Simulation summary

[ωB97M-V/SMD//B3LYP-D4 with no outer waters] aqueous conversion of [Cu(NO3)(OH)(H2O)3] (square pyramidal, doublet, ligand bound by 1 O) to [Cu(NO3)(OH)(H2O)2] (square planar, doublet, ligand bound by 1 O), balanced by liquid water; ligand, in any protonation state: nitrate (remark: not checked against measurements): change in standard Gibbs free energy at 25 °C = 4.6 kJ mol⁻¹
[ωB97M-V/SMD//B3LYP-D4 with no outer waters] aqueous conversion of [Ti(C6H4O2)2(H2O)2] (distorted octahedral, singlet, ligand bound by 4 phenolic O) to [Ti(C6H4O2)(C6H5O2)(OH)(H2O)] (octahedral, singlet, ligand bound by 3 phenolic O and 1 phenolic OH, protonated at coordinated phenolic O), balanced by liquid water; ligand, in any protonation state: catecholate (remark: not checked against measurements): change in standard Gibbs free energy at 25 °C = -3.9 kJ mol⁻¹
[PBE0-D3(BJ)/SMD//B3LYP-D4 with no outer waters] the aqueous conversion of [Fe(C4H5O4)(OH)(H2O)4]⁺ (octahedral, sextet, ligand bound by 1 carboxyl O, protonated at carboxyl O) to [Fe(C4H4O4)(H2O)4]⁺ (octahedral, sextet, ligand bound by 2 carboxyl O), balanced by liquid water; ligand, in any protonation state: succinate (remark: not checked against measurements): change in standard Gibbs free energy at 25 °C = 11.5 kJ mol⁻¹
[ωB97M-V/SMD//B3LYP-D4 with 12 explicit outer waters and a learned potential's vibrations] the aqueous conversion of [Sc(HPO4)(H2O)5]⁺ (capped trigonal prismatic, singlet, ligand bound by 2 phosphoryl O, protonated at phosphoryl O) to [Sc(HPO4)(H2O)7]⁺ (square antiprismatic, singlet, ligand bound by 1 phosphoryl O, protonated at phosphoryl O), balanced by liquid water; ligand, in any protonation state: phosphate (remark: not checked against measurements; unsure by about 10 kJ/mol): change in standard Gibbs free energy at 25 °C = 22.0 kJ mol⁻¹
[ωB97M-V/SMD//B3LYP-D4 with no outer waters] aqueous conversion of [InF3(H2O)4] (pentagonal bipyramidal, singlet) to [InF3(H2O)2] (trigonal bipyramidal, singlet), H₂O(l) used to balance the equation (remark: not checked against measurements): change in standard Gibbs free energy at 25 °C = 1.8 kJ mol⁻¹
[LC-ωPBE-D3(BJ)/SMD//B3LYP-D4 with no outer waters] aqueous conversion of [TiO(HPO4)(H2O)4] (distorted octahedral, singlet, ligand bound by 1 phosphoryl O, protonated at phosphoryl O) to [Ti(HPO4)(OH)2(H2O)2] (octahedral, singlet, ligand bound by 2 phosphoryl O, protonated at phosphoryl O), balanced by liquid water; ligand, in any protonation state: phosphate (remark: not checked against measurements): change in standard Gibbs free energy at 25 °C = -5.8 kJ mol⁻¹
[LC-ωPBE-D3(BJ)/SMD//B3LYP-D4 with no outer waters] aqueous conversion of [Cu(H3SiO4)2(H2O)4] (octahedral, doublet, ligand bound by 2 O, protonated at O ×6) to [Cu(H3SiO4)2(H2O)3] (square pyramidal, doublet, ligand bound by 2 O, protonated at O ×6), balanced by liquid water; ligand, in any protonation state: silicate (remark: not checked against measurements): change in standard Gibbs free energy at 25 °C = -17.9 kJ mol⁻¹
[r2SCAN-D4/SMD//B3LYP-D4 with no outer waters] aqueous conversion of [Ge(C2O4)2(H2O)2] (octahedral, singlet, ligand bound by 4 carboxyl O) to [Ge(C2HO4)(C2O4)(OH)(H2O)2] (octahedral, singlet, ligand bound by 3 carboxyl O, protonated at carboxyl O), balanced by liquid water; ligand, in any protonation state: oxalate (remark: not checked against measurements): change in standard Gibbs free energy at 25 °C = 19.9 kJ mol⁻¹
[r2SCAN-D4/SMD//B3LYP-D4 with no outer waters] aqueous conversion of [Zr(C5H7O2)(OH)3(H2O)] (distorted octahedral, singlet, ligand bound by 2 carbonyl O) to [Zr(C5H7O2)(OH)3] (trigonal bipyramidal, singlet, ligand bound by 2 carbonyl O), balanced by liquid water; ligand, in any protonation state: acetylacetonate (remark: not checked against measurements): change in standard Gibbs free energy at 25 °C = 19.7 kJ mol⁻¹
[PBE0-D3(BJ)/SMD//B3LYP-D4 with no outer waters] aqueous conversion of [FeCl2(H2O)4] (octahedral, quintet) to [FeCl2(H2O)3] (trigonal bipyramidal, quintet), H₂O(l) used to balance the equation (remark: not checked against measurements): change in standard Gibbs free energy at 25 °C = -13.4 kJ mol⁻¹
[ωB97M-V/SMD//B3LYP-D4 with 12 explicit outer waters and a learned potential's vibrations] the aqueous conversion of [LaF3(OH)(H2O)3]⁻ (capped octahedral, singlet) to [LaF3(OH)(H2O)]⁻ (trigonal bipyramidal, singlet), balanced by liquid water (remark: not checked against measurements; unsure by about 10 kJ/mol): change in standard Gibbs free energy at 25 °C = 24.0 kJ mol⁻¹
[LC-ωPBE-D3(BJ)/SMD//B3LYP-D4 with no outer waters] aqueous conversion of [Ce(HO2)3(H2O)3] (roughly tricapped trigonal prismatic, doublet, ligand bound by 3 O and 3 OH, protonated at coordinated O ×3) to [Ce(HO2)3(H2O)2] (dodecahedral, doublet, ligand bound by 3 O and 3 OH, protonated at coordinated O ×3), balanced by liquid water; ligand, in any protonation state: peroxide (remark: not checked against measurements): change in standard Gibbs free energy at 25 °C = -6.8 kJ mol⁻¹
[ωB97M-V/SMD//B3LYP-D4 with no outer waters] aqueous conversion of [In(C5H5N)(H2O)5]³⁺ (octahedral, singlet, ligand bound by 1 ring N) to [In(C5H5N)(H2O)6]³⁺ (pentagonal bipyramidal, singlet, ligand bound by 1 ring N), balanced by liquid water; ligand, in any protonation state: pyridine (remark: not checked against measurements): change in standard Gibbs free energy at 25 °C = 17.5 kJ mol⁻¹
[LC-ωPBE-D3(BJ)/SMD//B3LYP-D4 with no outer waters] aqueous conversion of [Co(C2H2O2S)(H2O)4] (octahedral, quartet, ligand bound by 1 carboxyl O and 1 thiol S) to [Co(C2H2O2S)(H2O)2] (tetrahedral, quartet, ligand bound by 1 carboxyl O and 1 thiol S), balanced by liquid water; ligand, in any protonation state: thioglycolate (remark: not checked against measurements): change in standard Gibbs free energy at 25 °C = -8.4 kJ mol⁻¹
[LC-ωPBE-D3(BJ)/SMD//B3LYP-D4 with no outer waters] the aqueous conversion of [YF2(H2O)6]⁺ (dodecahedral, singlet) to [YF2(H2O)7]⁺ (capped square antiprismatic, singlet), balanced by liquid water (remark: not checked against measurements): change in standard Gibbs free energy at 25 °C = 26.9 kJ mol⁻¹
[r2SCAN-D4/SMD//B3LYP-D4 with no outer waters] aqueous conversion of [MoCl3(OH)2(H2O)]⁻ (octahedral, triplet) to [MoOCl3(H2O)]⁻ (square pyramidal, singlet), H₂O(l) used to balance the equation (remark: not checked against measurements): change in standard Gibbs free energy at 25 °C = 42.2 kJ mol⁻¹
[r2SCAN-D4/SMD//B3LYP-D4 with no outer waters] aqueous conversion of [Zn(C3H4N2)(OH)(H2O)3]⁺ (trigonal bipyramidal, singlet, ligand bound by 1 ring N, protonated at ring N) to [Zn(C3H3N2)(H2O)5]⁺ (octahedral, singlet, ligand bound by 1 ring N), balanced by liquid water; ligand, in any protonation state: pyrazole (remark: not checked against measurements): change in standard Gibbs free energy at 25 °C = 3.9 kJ mol⁻¹
[ωB97M-V/SMD//B3LYP-D4 with 12 explicit outer waters and a learned potential's vibrations] aqueous conversion of [Cu(C3H2O4)(H2O)2]⁻ (T-shaped, singlet, ligand bound by 1 carboxyl O) to [Cu(C3H2O4)(H2O)3]⁻ (tetrahedral, singlet, ligand bound by 1 carboxyl O), balanced by liquid water; ligand, in any protonation state: malonate (remark: not checked against measurements; unsure by about 10 kJ/mol): change in standard Gibbs free energy at 25 °C = 6.0 kJ mol⁻¹
[PBE0-D3(BJ)/SMD//B3LYP-D4 with no outer waters] aqueous conversion of [NbO(C2H3O2)(OH)2(H2O)] (distorted octahedral, singlet, ligand bound by 2 carboxyl O) to [NbO(C2H3O2)(OH)2] (square pyramidal, singlet, ligand bound by 2 carboxyl O), balanced by liquid water; ligand, in any protonation state: acetate (remark: not checked against measurements): change in standard Gibbs free energy at 25 °C = 5.2 kJ mol⁻¹
[LC-ωPBE-D3(BJ)/SMD//B3LYP-D4 with no outer waters] the aqueous conversion of [Ge(C4H4O6)(OH)3(H2O)]⁻ (distorted octahedral, singlet, ligand bound by 1 alcohol O and 1 carboxyl O, protonated at alcohol O and carboxyl O) to [Ge(C4H4O6)(OH)3]⁻ (trigonal bipyramidal, singlet, ligand bound by 1 alcohol O and 1 carboxyl O, protonated at alcohol O and carboxyl O), balanced by liquid water; ligand, in any protonation state: L-tartrate (remark: not checked against measurements): change in standard Gibbs free energy at 25 °C = -23.5 kJ mol⁻¹
[PBE0-D3(BJ)/SMD//B3LYP-D4 with no outer waters] aqueous conversion of [TeF(OH)3(H2O)] (distorted square pyramidal, singlet) to [TeF(OH)3(H2O)2] (octahedral, singlet), H₂O(l) used to balance the equation (remark: not checked against measurements): change in standard Gibbs free energy at 25 °C = 15.3 kJ mol⁻¹
[r2SCAN-D4/SMD//B3LYP-D4 with no outer waters] the aqueous conversion of [Ru(C2H6NO)(H2O)4]²⁺ (octahedral, doublet, ligand bound by 1 alcohol O and 1 amine N) to [Ru(C2H7NO)(OH)(H2O)4]²⁺ (octahedral, doublet, ligand bound by 1 amine N, protonated at alcohol O), balanced by liquid water; ligand, in any protonation state: ethanolamine (remark: not checked against measurements): change in standard Gibbs free energy at 25 °C = 25.9 kJ mol⁻¹
[ωB97M-V/SMD//B3LYP-D4 with 12 explicit outer waters and a learned potential's vibrations] aqueous conversion of [TiF(H2O)5]³⁺ (octahedral, singlet) to [TiF(H2O)6]³⁺ (pentagonal bipyramidal, singlet), H₂O(l) used to balance the equation (remark: not checked against measurements; unsure by about 10 kJ/mol): change in standard Gibbs free energy at 25 °C = 46.0 kJ mol⁻¹
[PBE0-D3(BJ)/SMD//B3LYP-D4 with no outer waters] coordination change from octahedral [TiCl5(H2O)]⁻ to trigonal bipyramidal [TiCl5]⁻ in aqueous medium (spin multiplicity 1 for both), H₂O(l) used to balance the equation (remark: not checked against measurements): change in standard Gibbs free energy at 25 °C = 12.2 kJ mol⁻¹